First-principles data

When a surface Al atom (bonded to 3 O, and to F of the adsorbate; 0.4 Å above the adsorbate-free surface's top heavy atom; one of 2 alike) beside reacted NF3 (split into NO (with O from the slab, with no bond to the surface) and 3 × F (on Al)) on bare alpha-Al2O3 (0001) (surface concentration Γ = 0.73 nm⁻²) is calculated with HSE06 ΔSCF on r²SCAN+rVV10 geometries (remark: its lab check passed, but had no case like this; other products may be lower), the core-level Al 2p3/2 binding-energy shift (relative to the substrate's own line) is -0.44 eV.